At the r²SCAN level, tetragonal RbN3 (rubidium azide) (P4/mmm, tetragonal) (+3% biaxial strain in the (100) plane, other dimensions held) shows a calculated minimum direct band gap of 4.156 eV.
At the AM05 level, trigonal BaMg2Sb2 (P-3m1, trigonal) shows an effective mass of electrons of 0.32 m₀.
According to PET-OMAD-S (machine-learned potential), rhombohedral ZnSiN2 (zinc silicon nitride) (R3m, rhombohedral) (+4.5% biaxial strain in the (11-20) plane) has an energy relative to the unstrained structure of 45.15 meV/atom and an average of the two in-plane principal stresses (tension taken as positive) of 13.99 GPa.
At the GGA-PBEsol level, rhombohedral VWCS (R3m, rhombohedral) (remark: without LO-TO splitting) shows a highest-frequency Γ mode without LO–TO splitting of 714 cm^-1.
According to LAK, tetragonal ordered CsI0.5Cl0.5 (P4/mmm, tetragonal) (remark: doubtful: it includes the strain energy of another functional's geometry) has an excess enthalpy over a mechanical mixture of Pm-3m CsCl and Pm-3m CsI of 56.67 meV/atom.
At the GGA-PBEsol level, tetragonal AgTi (I4_1/amd, tetragonal) shows a net magnetic moment μ of 0.68 μB/atom.
According to GGA-PBEsol, tetragonal GaAl2P2As (I-4m2, tetragonal) has a hole effective mass (harmonic mean over directions) of 0.257 m₀, a G_VRH of 45.39 GPa, a Young's modulus (Voigt–Reuss–Hill average) of 114.7 GPa, a c11 of 150.8 GPa and a c12 of 31.80 GPa.
At the GGA-PBEsol level, cubic Cu3VSe4 (copper vanadium selenide) (P-43m, cubic) shows a calculated minimum direct band gap of 1.206 eV.
At the DFT-LDA level, CsCl-type RhIn (Pm-3m, cubic) (remark: without LO-TO splitting) shows a highest-frequency Γ mode without LO–TO splitting of 184 cm^-1.
At the SevenNet-l3i5 (machine-learned potential) level, trigonal YScAlN3 (P3m1, trigonal) (-2% biaxial strain in the (0001) plane) shows an energy relative to the unstrained structure of 11.40 meV/atom and an average of the two in-plane principal stresses (tension taken as positive) of -8.092 GPa.
At the SevenNet-0 (machine-learned potential) level, tetragonal NbAgCuAl (P4mm, tetragonal) (remark: doubtful: it relaxed to a cell whose proportions differ from the given one's by over 8%) shows a G_VRH of 36.26 GPa, a Young's modulus (Voigt–Reuss–Hill average) of 100.7 GPa, a c11 of 160.5 GPa, a c12 of 138.2 GPa, a c13 of 144.5 GPa and a c33 of 178.6 GPa.
According to GW (G₀W₀@PBE), cubic diamond (carbon) (+0.8% biaxial strain in the (001) plane) has a calculated minimum direct band gap of 7.136 eV. As measured, unstrained C (diamond, Fd-3m) has a smallest direct gap of 7.02 eV (single crystal, 295 K, type IIb, optical).